formula & space group & case & functional & remark & result \\
\hline
LiCuO2 & P3m1, no. 156 & - & revPBE & - & density of states within about 0.2 eV of the Fermi level 1.059 states/eV per atom; mean Fermi velocity 1.270 10⁵ m/s \\
Co2Pd & P-6m2 & - & DFT-PBEsol & - & density of states within about 0.2 eV of the Fermi level 0.985 states/eV per atom; spin polarisation near the Fermi level -69.93 %; largest spin moment on one atom 1.891 μB \\
Nb4TiCN4 & R3m, no. 160 & at 2.5 GPa & DFT (r2SCAN) & - & density of states within about 0.2 eV of the Fermi level 0.420 states/eV per atom \\
MoReS4 & - & sheet, -1.5% biaxial strain in its plane & DFT-PBEsol & - & density of states within about 0.2 eV of the Fermi level 0.459 states/eV per atom; energy relative to the unstrained cell 4.891 meV/atom; mean in-plane stress, positive in tension -1.984 N/m \\
ScTiAl2O6 & P-3m1, no. 164 & - & DFT-PBE & - & density of states within about 0.2 eV of the Fermi level 0.189 states/eV per atom; spin polarisation near the Fermi level 99.99 %; largest spin moment on one atom 0.696 μB \\
Zn2Sb & P4/nmm, no. 129 & - & DFT-PBE & - & density of states within about 0.2 eV of the Fermi level 0.351 states/eV per atom \\
FeCo2Ni & P-6m2, no. 187 & - & DFT (r2SCAN) & - & density of states within about 0.2 eV of the Fermi level 0.780 states/eV per atom; mean Fermi velocity 3.388 10⁵ m/s; spin polarisation near the Fermi level -67.18 %; largest spin moment on one atom 2.702 μB \\
Ag6AlPb & Pmm2, no. 25 & - & DFT-PBEsol & - & density of states within about 0.2 eV of the Fermi level 0.275 states/eV per atom \\
LuNi2B2C (lutetium nickel borocarbide) & I4/mmm, no. 139 & - & DFT-PBE & - & density of states within about 0.2 eV of the Fermi level 0.489 states/eV per atom \\
AuGaS2 & C2/m & - & DFT-PBE & - & density of states within about 0.2 eV of the Fermi level 0.289 states/eV per atom; mean Fermi velocity 5.503 10⁵ m/s \\
B2 HfCo & Pm-3m, no. 221 & - & DFT-PBE & doubtful & density of states within about 0.2 eV of the Fermi level 0.674 states/eV per atom; spin polarisation near the Fermi level 23.90 % \\
CdFeO2 & P4/mmm, no. 123 & - & r2SCAN+rVV10 & - & density of states within about 0.2 eV of the Fermi level 0.338 states/eV per atom; mean Fermi velocity 3.630 10⁵ m/s; spin polarisation near the Fermi level -62.90 %; largest spin moment on one atom 3.506 μB \\
Pt2In3Ga & P-4m2 & - & DFT (LDA) & - & density of states within about 0.2 eV of the Fermi level 0.384 states/eV per atom \\
TiSnS4 & P-6m2, no. 187 & - & DFT (LDA) & - & density of states within about 0.2 eV of the Fermi level 0.484 states/eV per atom \\
CoNi2Si6 & Immm, no. 71 & -1.6% biaxial strain in the (001) plane & DFT-PBE & - & density of states within about 0.2 eV of the Fermi level 0.135 states/eV per atom \\
hexagonal molybdenum monophosphide & - & -3% biaxial strain in the (10-10) plane & DFT-PBE & - & density of states within about 0.2 eV of the Fermi level 0.417 states/eV per atom; mean Fermi velocity 5.903 10⁵ m/s; energy relative to the unstrained cell 39.66 meV/atom; mean in-plane stress, positive in tension -14.58 GPa \\
ordered PtGe0.5Si0.5 & Pmn21, no. 31 & -1.5% uniaxial strain along [010] & DFT-PBEsol & - & density of states within about 0.2 eV of the Fermi level 0.230 states/eV per atom; energy relative to the unstrained cell 1.767 meV/atom; uniaxial stress, positive in tension -2.296 GPa \\
Cd2AsI & P-6m2, no. 187 & at 2 GPa & DFT-PBE & - & density of states within about 0.2 eV of the Fermi level 0.229 states/eV per atom; mean Fermi velocity 4.989 10⁵ m/s \\
ZnPd5Br2 & - & sheet & WC & - & density of states within about 0.2 eV of the Fermi level 0.818 states/eV per atom \\
RuCu3 & P4/mmm, no. 123 & - & DFT (r2SCAN) & - & density of states within about 0.2 eV of the Fermi level 0.763 states/eV per atom; mean Fermi velocity 4.414 10⁵ m/s \\
AlB2N2P & Imm2 & -1.2% biaxial strain in the (001) plane & DFT-PBEsol & - & density of states within about 0.2 eV of the Fermi level 0.102 states/eV per atom; energy relative to the unstrained cell 3.810 meV/atom; mean in-plane stress, positive in tension -4.056 GPa \\
IrAg2CuAl2 & P-4m2, no. 115 & - & DFT-PBE & doubtful & density of states within about 0.2 eV of the Fermi level 0.346 states/eV per atom \\
NbWO5 & I4mm, no. 107 & - & DFT-PBEsol & - & density of states within about 0.2 eV of the Fermi level 0.270 states/eV per atom \\
ordered Ta0.5Nb0.5C & P4/mmm, no. 123 & - & WC & - & density of states within about 0.2 eV of the Fermi level 0.337 states/eV per atom; mean Fermi velocity 8.581 10⁵ m/s \\